{"formula": "Cu23O12", "sg": "P222, orthorhombic", "xc": "r2SCAN+U+rVV10", "remark": "the magnetic order is undecided", "net magnetic moment [μB per atom]": 0.03}
{"formula": "K2HgSnS4", "sg": "I-42m", "case": "(100) surface", "xc": "r2SCAN+rVV10", "surface energy [J/m²]": 0.36}
{"formula": "double perovskite Sr2ScTaO6", "sg": "P21/c, monoclinic", "xc": "PBE0", "net magnetic moment [μB per atom]": 0.00}
{"formula": "Cs2C14Te3", "sg": "P-1", "case": "(001) surface", "xc": "r2SCAN+rVV10", "surface energy [J/m²]": 0.11}
{"formula": "ReOs3Ir3", "sg": "P63/m", "case": "(21-31) surface", "xc": "DFT-r2SCAN", "work function [eV]": 5.33}
{"formula": "RbCrO2", "sg": "P63/mmc, hexagonal", "xc": "DFT-r2SCAN", "computed least direct gap [eV]": 2.53}
{"formula": "MnGaGe", "sg": "P4/nmm, tetragonal", "observed": "ordered moment = 1.66 μB (Cu2Sb type, for Mn, M(I) site), saturation magnetisation = 0.417 T (293 K)", "xc": "DFT-r2SCAN", "largest atomic moment [μB]": 3.42, "magnetisation [T]": 0.00, "size of the spin polarisation at Fermi level [%]": 0.00, "lead of parallel spins over the best other order [meV per magnetic atom]": -18}
{"formula": "NiAs-type MgTe", "sg": "P63/mmc, hexagonal", "xc": "the study of doping limits (r2SCAN+rVV10, against HSE06's band edges)", "p-type doping limit above the valence-band top [eV]": -0.31, "n-type doping limit below the conduction-band bottom [eV]": -0.52}
{"formula": "KSr5Cr8P8", "sg": "Amm2, orthorhombic", "xc": "r2SCAN+rVV10", "density [g/cm³]": 3.92, "energy above competing phases [meV/atom]": 16, "cohesive energy [eV/atom]": 3.89, "states at Fermi level [per eV per atom]": 0.37}
{"formula": "Ti3Rh2Au2", "sg": "I4/mmm, tetragonal", "case": "(001) facet, slab: large", "xc": "DFT-r2SCAN", "adsorption energy of H by r2SCAN [eV]": 0.30}
{"formula": "Ti7MoN8", "sg": "Amm2, orthorhombic", "xc": "DFT-r2SCAN", "density [g/cm³]": 5.90, "cohesive energy [eV/atom]": 6.53, "states at Fermi level [per eV per atom]": 0.432}
{"formula": "Cr3Si-type V3Ni", "observed": "band gap = 0 eV (A15, a metal, no gap)", "xc": "DFT-r2SCAN", "computed band gap [eV]": 0.00}
{"formula": "CsBiO(SO4)", "sg": "P-1, triclinic", "case": "(120) facet", "xc": "DFT-r2SCAN", "surface energy [J/m²]": 0.20}
{"formula": "Nb4CoGa", "sg": "Cmmm", "xc": "DFT-r2SCAN", "mean energy of a set of vacancies [eV]": 2.26}
{"formula": "CaMgNiH4", "sg": "P213", "xc": "DFT-r2SCAN", "formation energy [eV per atom]": -0.48}
{"formula": "CaGa2Te4", "sg": "R-3m, rhombohedral", "xc": "HSE06+D3", "net magnetic moment [μB per atom]": 0.00}